Computed values

r²SCAN ΔSCF on r²SCAN+rVV10 geometries gives a surface F atom (bonded to Hf; 0.5 Å below the adsorbate-free surface's top heavy atom) beside intact adsorbed H2O on fluorinated monoclinic HfO2(-111), with 18.3 F per nm² (coverage 0.76 per nm²) (remark: its lab check passed, but had no case like this; the surface is metastable, as it has a lower form; a bond of the surface opens) a BE(F 1s) relative to E$_{vac}$ of the surface prior to adsorption (single-line experimental calibration) of 691.20 eV.